Calculated properties

compound  symmetry  system  method  remark  result
Heusler FeCo2Ge  -  Zr-for-Fe substitution (Zr(Fe)), 1 in 8  GGA-PBEsol  -  energy of substitution -0.50 eV
SrB2MnO6  R-3  -  HSE  -  calculated max. energy gap near EF 3.713 eV; calculated energy separation between the highest filled and lowest empty states 3.713 eV; maximum spin magnetic moment on a single atom 2.766 Bohr magnetons
Ca3Ga2Ge2  Immm, #71  -  MACE-MPA-0 (machine-learned potential)  -  arithmetic mean of the Voigt and Reuss shear moduli 31.54 GPa; VRH Young's modulus 77.12 GPa; Poisson's ratio νH in the Hill approximation 0.223; polycrystalline P-wave velocity 4.728 km/s; vt (polycrystal) 2.823 km/s; θD from the mean sound velocity 321.3 K
MgGa6Al  P4/mmm, #123  neutral Mg vacancy (V(Mg)), 32-atom cell, from the pure elements  HSE  doubtful: it includes the strain energy of another functional's geometry  formation enthalpy 0.40 eV